First-principles data

| crystal | space group | case | functional | remark | net spin moment [μB per atom] | experiment |
|---|---|---|---|---|---|---|
| Eu2SrAlP3 | Cmce | - | PBE+U | - | 2.0 | - |
| L12 Pd3Fe | Pm-3m | - | WC | - | 1.1 | saturation moment per atom = 1.1 μB (Cu3Au type, polycrystal, atomically ordered, extrapolated to 0 K, magnetisation) |
| Sr2GeMnO6 | P-3m1 | at 6 GPa | DFT (PBEsol) | not the ground state | 0.3 | - |
| MnSe | Fm-3m | - | DFT (PBEsol) | not the ground state | 2.2 | - |
| Ir4CoCu4Al7 | Cmm2 | - | DFT (PBE) | - | 0.1 | - |
| Rb2Cu3VF10 | C2/m | - | DFT (r2SCAN) | - | 0.2 | - |
| CdCl2-type CoCl2 | R-3m | -2.25% biaxial strain in the (0001) plane, other dimensions held | DFT-LDA | - | 1.0 | - |
| SbVSe4 | P-6m2 | -2% biaxial strain in the (0001) plane | PBE+D3(BJ) | - | 0.2 | - |
| Pb2HfRuO6 | P4mm | - | DFT (PBE) | - | 0.2 | - |
| Sc2FeO3S | P-6m2 | spins ferromagnetic | MS2 | - | 0.6 | - |
| CrAlBr6 | - | sheet, on the lattice of CrFeBr6 | DFT (PBEsol) | - | 0.4 | - |
| Fe2Al | Cmmm | - | DFT (PBEsol) | - | 0.0 | - |
| ZnNi3O4 | R-3m | +1% biaxial strain in the (0001) plane | mBJ | - | 0.0 | - |
| AgNiF4 | Cmmm | - | DFT (PBE) | doubtful | 0.2 | - |
| Sr2VSi2O8 | P4bm | - | PBE+U | - | 0.1 | - |
| Cs2FeGaS4 | C2 | - | DFT-LDA | - | 0.0 | - |